First-principles data

Ag5PdAl9 [R3] | optB88-vdW (remark: doubtful: it includes the strain energy of another functional's geometry) | energy of mixing from Ag2Al3 and Pd2Al3 in the P-3m1 structure: -6.639 meV/atom